First-principles data

Task: estimate the DFT-r2SCAN result for α-tin.
Answer: average DOS within approximately ±0.4 eV of the Fermi level 0.049 states/eV per atom

Q: What does DFT (LDA) give for P$_{\mathrm{C}}$ in Si$_2$CGe (space group R3m) (1/7 substitution)?
A: The average DOS within approximately ±0.4 eV of the Fermi level is 0.203 states/eV per atom.

Q: What does DFT-r2SCAN give for Li$_{\mathrm{Au}}$ in AuCu$_2$Ni (space group P2/m) (25% Li doping)?
A: The average DOS within approximately ±0.4 eV of the Fermi level is 0.587 states/eV per atom.

Q: What does revPBE give for Ti$_5$HfN$_6$ (space group P2/m)?
A: The average DOS within approximately ±0.4 eV of the Fermi level is 0.396 states/eV per atom.

Task: estimate the DFT-PBE result for BiSb$_5$Ni$_6$ (space group R32).
Answer: average DOS within approximately ±0.4 eV of the Fermi level 0.544 states/eV per atom

Task: estimate the DFT-PBE result for Zr substituting for W in NbWCN (space group Pmm2) (under -4.5% of biaxial strain in the (010) plane (on the ordered crystal's own axes), 1 in 8).
Answer: average DOS within approximately ±0.4 eV of the Fermi level 0.195 states/eV per atom

Task: estimate the AM05 result for güggenite (Cu$_2$MgO$_3$).
Answer: average DOS within approximately ±0.4 eV of the Fermi level 0.354 states/eV per atom

Task: estimate the DFT (LDA) result for In substituting for Ti in rock-salt TiN (space group Fm-3m) (1 in 16).
Answer: average DOS within approximately ±0.4 eV of the Fermi level 0.387 states/eV per atom

Q: What does DFT-r2SCAN give for Fe substituting for Ni in CaNiZnP2 (space group I-4m2) (1 in 5)?
A: The average DOS within approximately ±0.4 eV of the Fermi level is 0.366 states/eV per atom, the near-E$_F$ spin polarization is 8.42 %, the total spin moment m$_s$ of the cell is 2.155 Bohr magnetons and the highest spin moment of any atom is 2.228 Bohr magnetons.

Q: What does DFT-r2SCAN give for ordered Hf$_{0.5}$Zr$_{0.5}$ (space group P-3m1)?
A: The average DOS within approximately ±0.4 eV of the Fermi level is 0.825 states/eV per atom.

Task: estimate the DFT-r2SCAN result for PtIrSi$_2$ (space group Pmn2$_1$) (remark: doubtful: the average over energy may be far from the value at the Fermi level itself, and can even change the other way).
Answer: average DOS within approximately ±0.4 eV of the Fermi level 0.132 states/eV per atom

Task: estimate the DFT-r2SCAN result for Sb$_{\mathrm{Ge}}$ in IrMn$_2$Ge (space group F-43m) (25% Sb doping).
Answer: average DOS within approximately ±0.4 eV of the Fermi level 0.802 states/eV per atom, near-E$_F$ spin polarization -38.18 %, total spin moment m$_s$ of the cell 28.08 Bohr magnetons and highest spin moment of any atom 3.514 Bohr magnetons

Q: What does DFT-PBE give for Al$_2$B$_2$P$_3$N (space group P3m1)?
A: The average DOS within approximately ±0.4 eV of the Fermi level is 0.084 states/eV per atom.

Q: What does DFT (LDA) give for Ga$_{\mathrm{Si}}$ in Si$_4$GeC$_3$ (space group P-43m) (6.25% Ga doping)?
A: The average DOS within approximately ±0.4 eV of the Fermi level is 0.168 states/eV per atom.

Q: What does DFT-PBE give for Pb$_{\mathrm{Tl}}$ in TlLi$_3$Te$_3$ (space group Pm-3m) (1/8 substitution) (remark: doubtful)?
A: The average DOS within approximately ±0.4 eV of the Fermi level is 0.395 states/eV per atom.

Q: What does DFT-PBE give for V$_{\mathrm{Si}}^{×}$ (5-fold site) in PtBaSi$_3$ (space group I4mm) (25 atoms/cell)?
A: The average DOS within approximately ±0.4 eV of the Fermi level is 0.322 states/eV per atom.

Q: What does DFT-PBE give for Pt substituting for Au in ScAuGe (space group P63mc) (1 in 12)?
A: The average DOS within approximately ±0.4 eV of the Fermi level is 0.201 states/eV per atom.

Task: estimate the r²SCAN+SOC result for Si substituting for Ge in LaCu2Ge2 (space group I4/mmm) (10% Si).
Answer: average DOS within approximately ±0.4 eV of the Fermi level 0.262 states/eV per atom

Task: estimate the DFT-r2SCAN result for V$_{\mathrm{C}}^{×}$ (site 4 of 4) in Ta$_2$ZrC$_3$ (space group Pmmm) (24 atoms/cell).
Answer: average DOS within approximately ±0.4 eV of the Fermi level 0.248 states/eV per atom

Q: What does DFT-PBEsol give for MoHfN$_2$ (space group P-6m2)?
A: The average DOS within approximately ±0.4 eV of the Fermi level is 0.423 states/eV per atom.

Q: What does rev-vdW-DF2 give for Cr substituting for W in WMo2 (space group P-3m1) (25% Cr)?
A: The average DOS within approximately ±0.4 eV of the Fermi level is 0.675 states/eV per atom.

Task: estimate the LAK result for V$_{\mathrm{Ir}}^{×}$ in B2 AlIr (32 atoms/cell) (remark: doubtful).
Answer: average DOS within approximately ±0.4 eV of the Fermi level 0.168 states/eV per atom

Q: What does DFT-PBE give for Hf$_3$CN$_2$ (space group P-3m1)?
A: The average DOS within approximately ±0.4 eV of the Fermi level is 0.278 states/eV per atom.

Task: estimate the GFN1-xTB (tight binding) result for V$_{\mathrm{Ge}}^{×}$ (site 5 of 7) in ordered Si$_{0.125}$Ge$_{0.875}$ (space group Cm) (32 atoms/cell).
Answer: average DOS within approximately ±0.4 eV of the Fermi level 0.258 states/eV per atom